DFT results

r2SCAN run on ZnPt5Rh4 (space group P4/mmm, #123) finished: mean interband ε2 from 800 to 2500 nm = 81
r2SCAN run on PdNi8Fe2 (space group C2/m, #12) finished: net moment = 1.09 μB per atom